{"compound": "A-type La₂O₃", "system": "N-on-O substitution (N_O), net spin 1 μB at charge 0 and 0 μB at charge -1", "method": "HSE06 hybrid DFT", "remark": "such energies were too low in their lab check", "vertical luminescence energy for conduction-band electron capture, initial defect charge 0 [eV]": 2.05, "vertical defect-to-conduction-band transition energy, initial charge -1 [eV]": 3.80}
{"compound": "β-Ga₂O₃", "system": "Ca-vacancy pair (Ca_Ga–v_O), on the O site with 3 Ga neighbours at a mean 1.91 Å and the Ga site with 6 O neighbours at a mean 2.00 Å, net spin 1 μB at charge +2 and 0 μB at charge +1, in a metastable form at charge +2", "method": "r2SCAN meta-GGA", "remark": "one charge would lose its carrier to a band; such energies were too low in their lab check", "vertical luminescence energy for conduction-band electron capture, initial defect charge +2 [eV]": 2.93}
{"compound": "diamond (C)", "system": "substitutional Ir (Ir_C), net spin 0 μB at charge +1 and 1 μB at charge 0", "method": "DD-r2SCAN", "remark": "such values missed their lab check", "vertical luminescence energy for conduction-band electron capture, initial defect charge +1 [eV]": 2.02, "vertical defect-to-conduction-band transition energy, initial charge 0 [eV]": 2.65, "vertical transition energy for radiative hole capture, initial charge state 0 [eV]": 2.94, "vertical hole photoionization energy of the defect in charge state +1 [eV]": 3.56}
{"compound": "rutile GeO2", "space_group": "P42/mnm", "system": "W on Ge's site, net spin 0 μB at charge +2 and 1 μB at charge +1", "method": "DD-r2SCAN", "remark": "such values missed their lab check", "vertical luminescence energy for conduction-band electron capture, initial defect charge +2 [eV]": 2.10, "vertical defect-to-conduction-band transition energy, initial charge +1 [eV]": 3.96, "vertical transition energy for radiative hole capture, initial charge state +1 [eV]": 1.04, "vertical hole photoionization energy of the defect in charge state +2 [eV]": 2.90}
{"compound": "alpha-quartz SiO2", "space_group": "P3221", "system": "As on Si's site next to C on O's site, net spin 0 μB at charge +1 and 1 μB at charge 0", "method": "DD-r2SCAN", "remark": "it has rearranged away from the named sites; the same atoms are lower as another defect; such values missed their lab check", "vertical luminescence energy for conduction-band electron capture, initial defect charge +1 [eV]": 4.55, "vertical defect-to-conduction-band transition energy, initial charge 0 [eV]": 7.62, "vertical transition energy for radiative hole capture, initial charge state 0 [eV]": 2.96, "vertical hole photoionization energy of the defect in charge state +1 [eV]": 6.03}
{"compound": "ordered Hf₀.₅Zr₀.₅O₂", "space_group": "Pc, No. 7", "system": "vacancy-H pair (v_O–Hᵢ), on the O site with 2 Hf + 1 Zr neighbours at a mean 2.11 Å, net spin 0 μB at charge +3 and 1 μB at charge +2", "method": "HSE06 hybrid DFT", "remark": "one charge is never the lowest (negative U); the pair isn't bound at some charges; such energies were too low in their lab check", "vertical luminescence energy for conduction-band electron capture, initial defect charge +3 [eV]": 0.72, "vertical defect-to-conduction-band transition energy, initial charge +2 [eV]": 3.08}
{"compound": "B1 MgO", "system": "Au-on-Mg substitution (Au_Mg), net spin 1 μB at charge +2 and 2 μB at charge +1", "method": "HSE06 hybrid DFT", "remark": "the spin is unsure; such energies were too low in their lab check", "vertical luminescence energy for conduction-band electron capture, initial defect charge +2 [eV]": 3.57, "vertical hole photoionization energy of the defect in charge state +2 [eV]": 2.97}
{"compound": "rhombohedral perovskite LaAlO₃", "system": "vanadium-on-Al substitution, net spin 2 μB at charge 0 and 3 μB at charge -1", "method": "r2SCAN meta-GGA", "remark": "such energies were too low in their lab check", "vertical luminescence energy for conduction-band electron capture, initial defect charge 0 [eV]": 0.06, "vertical defect-to-conduction-band transition energy, initial charge -1 [eV]": 1.76, "vertical transition energy for radiative hole capture, initial charge state -1 [eV]": 2.63, "vertical hole photoionization energy of the defect in charge state 0 [eV]": 4.33}
{"compound": "baddeleyite-type HfO₂", "system": "W-vacancy pair (W_Hf–v_O), on the O site with 4 Hf neighbours at a mean 2.20 Å, net spin 2 μB at charge +2 and 1 μB at charge +1, in a metastable form at charge +2", "method": "r2SCAN meta-GGA", "remark": "the host also self-traps holes; such energies were too low in their lab check", "vertical transition energy for radiative hole capture, initial charge state +1 [eV]": 1.30, "vertical hole photoionization energy of the defect in charge state +2 [eV]": 3.30}
{"compound": "4H-SiC", "space_group": "P63mc", "system": "Al on C's site, on the hexagonal site of C, net spin 2 μB at charge +1 and 1 μB at charge 0", "method": "HSE06 hybrid DFT", "remark": "the same atoms are lower as another defect; the spin is unsure; such energies were too low in their lab check", "vertical luminescence energy for conduction-band electron capture, initial defect charge +1 [eV]": 1.42, "vertical defect-to-conduction-band transition energy, initial charge 0 [eV]": 2.18, "vertical transition energy for radiative hole capture, initial charge state 0 [eV]": 0.96, "vertical hole photoionization energy of the defect in charge state +1 [eV]": 1.72}
{"compound": "rutile (TiO₂)", "system": "Mn-on-Ti substitution (Mn_Ti), net spin 3 μB at charge 0 and 4 μB at charge -1", "method": "HISS", "remark": "depends on the cell's size; the host also self-traps holes; such values missed their lab check", "vertical transition energy for radiative hole capture, initial charge state -1 [eV]": 0.52, "vertical hole photoionization energy of the defect in charge state 0 [eV]": 3.04}
{"compound": "zinc-blende CdTe", "space_group": "F-43m, No. 216", "system": "Ta-on-Cd substitution (Ta_Cd), net spin 0 μB at charge +3 and 1 μB at charge +2", "method": "HISS", "remark": "such values missed their lab check", "vertical luminescence energy for conduction-band electron capture, initial defect charge +3 [eV]": 1.33, "vertical hole photoionization energy of the defect in charge state +3 [eV]": 0.52}
{"compound": "tungstenite (WS₂)", "space_group": "P6₃/mmc, No. 194", "system": "C-on-S substitution (C_S), net spin 0 μB at charge 0 and 1 μB at charge -1", "method": "HSE06 hybrid DFT", "remark": "such energies were too low in their lab check", "vertical luminescence energy for conduction-band electron capture, initial defect charge 0 [eV]": 0.90, "vertical defect-to-conduction-band transition energy, initial charge -1 [eV]": 1.10, "vertical transition energy for radiative hole capture, initial charge state -1 [eV]": 0.42, "vertical hole photoionization energy of the defect in charge state 0 [eV]": 0.61}
{"compound": "beta-Si3N4", "space_group": "P63/m", "system": "Ge on Si's site next to P on Si's site, net spin 1 μB at charge -2 and 0 μB at charge -3", "method": "DD-r2SCAN", "remark": "it has rearranged away from the named sites; one charge is never the lowest (negative U); the pair isn't bound at some charges; such values missed their lab check", "vertical luminescence energy for conduction-band electron capture, initial defect charge -2 [eV]": 0.32, "vertical defect-to-conduction-band transition energy, initial charge -3 [eV]": 3.06, "vertical transition energy for radiative hole capture, initial charge state -3 [eV]": 3.89, "vertical hole photoionization energy of the defect in charge state -2 [eV]": 6.63}
{"compound": "wurtzite GaN", "space_group": "P63mc", "system": "vacancy of Ga next to interstitial F, net spin 1 μB at charge -1 and 0 μB at charge -2", "method": "DD-r2SCAN", "remark": "such values missed their lab check", "vertical luminescence energy for conduction-band electron capture, initial defect charge -1 [eV]": 0.72, "vertical defect-to-conduction-band transition energy, initial charge -2 [eV]": 2.06, "vertical transition energy for radiative hole capture, initial charge state -2 [eV]": 1.63, "vertical hole photoionization energy of the defect in charge state -1 [eV]": 2.97}
{"compound": "monoclinic InGaZnO₄", "space_group": "P2/m, No. 10", "system": "Zn-vacancy pair (Zn_Ga–v_Ga), with its cations ordered, net spin 3 μB at charge +1 and 2 μB at charge 0, in a metastable form at charge +1", "method": "DD-r2SCAN", "remark": "the same atoms are lower as another defect; such values missed their lab check", "vertical luminescence energy for conduction-band electron capture, initial defect charge +1 [eV]": 1.66, "vertical hole photoionization energy of the defect in charge state +1 [eV]": 2.42}
{"compound": "alpha-Al₂O₃", "system": "C-on-O substitution (C_O), net spin 0 μB at charge +2 and 1 μB at charge +1", "method": "DD-r2SCAN", "remark": "it has rearranged away from the named sites; a lower electronic state was found; one charge is never the lowest (negative U); such values missed their lab check", "vertical luminescence energy for conduction-band electron capture, initial defect charge +2 [eV]": 1.63, "vertical defect-to-conduction-band transition energy, initial charge +1 [eV]": 8.79, "vertical transition energy for radiative hole capture, initial charge state +1 [eV]": 1.36, "vertical hole photoionization energy of the defect in charge state +2 [eV]": 8.52}
{"compound": "w-AlN", "system": "As-on-N substitution (As_N), net spin 1 μB at charge +1 and 0 μB at charge 0", "method": "HISS", "remark": "such values missed their lab check", "vertical luminescence energy for conduction-band electron capture, initial defect charge +1 [eV]": 4.05, "vertical defect-to-conduction-band transition energy, initial charge 0 [eV]": 5.83, "vertical transition energy for radiative hole capture, initial charge state 0 [eV]": 0.79, "vertical hole photoionization energy of the defect in charge state +1 [eV]": 2.57}
{"compound": "zinc-blende GaAs", "space_group": "F-43m", "system": "S on As's site next to interstitial H, net spin 0 μB at charge +2 and 1 μB at charge +1, in a metastable form at charge +2", "method": "r2SCAN meta-GGA", "remark": "one charge is never the lowest (negative U); the pair isn't bound at some charges; such energies were too low in their lab check", "vertical luminescence energy for conduction-band electron capture, initial defect charge +2 [eV]": 0.13, "vertical hole photoionization energy of the defect in charge state +2 [eV]": 0.83}
{"compound": "m-ZrO₂", "system": "Pt-on-Zr substitution (Pt_Zr), net spin 1 μB at charge -1 and 0 μB at charge -2, in a metastable form at charge -1", "method": "DD-r2SCAN", "remark": "one charge is never the lowest (negative U); the host also self-traps holes; such values missed their lab check", "vertical transition energy for radiative hole capture, initial charge state -2 [eV]": 1.63, "vertical hole photoionization energy of the defect in charge state -1 [eV]": 3.76}
{"compound": "HfSiO4", "space_group": "I41/amd", "system": "Co on Hf's site, net spin 5 μB at charge 0 and 4 μB at charge -1", "method": "HISS", "remark": "such values missed their lab check", "vertical luminescence energy for conduction-band electron capture, initial defect charge 0 [eV]": 5.29, "vertical defect-to-conduction-band transition energy, initial charge -1 [eV]": 8.00, "vertical transition energy for radiative hole capture, initial charge state -1 [eV]": 0.21, "vertical hole photoionization energy of the defect in charge state 0 [eV]": 2.91}
{"compound": "bixbyite In₂O₃", "space_group": "Ia-3, No. 206", "system": "vacancy-F pair (v_In–Fᵢ), on the In site with 6 O neighbours at a mean 2.19 Å, net spin 2 μB at charge 0 and 1 μB at charge -1", "method": "DD-r2SCAN", "remark": "the same atoms are lower as another defect; one charge is never the lowest (negative U); the host also self-traps holes; such values missed their lab check", "vertical transition energy for radiative hole capture, initial charge state -1 [eV]": 1.01}
{"compound": "diamond cubic Si", "space_group": "Fd-3m, No. 227", "system": "S-Te pair (S_Si–Te_Si), net spin 0 μB at charge +2 and 1 μB at charge +1", "method": "HISS", "remark": "such values missed their lab check", "vertical luminescence energy for conduction-band electron capture, initial defect charge +2 [eV]": 0.31, "vertical defect-to-conduction-band transition energy, initial charge +1 [eV]": 0.35, "vertical transition energy for radiative hole capture, initial charge state +1 [eV]": 1.06, "vertical hole photoionization energy of the defect in charge state +2 [eV]": 1.11}
{"compound": "cubic Y₂O₃", "system": "F-on-O substitution (F_O), net spin 0 μB at charge +1 and 1 μB at charge 0", "method": "HISS", "remark": "the host also self-traps holes; such values missed their lab check", "vertical transition energy for radiative hole capture, initial charge state 0 [eV]": 4.31}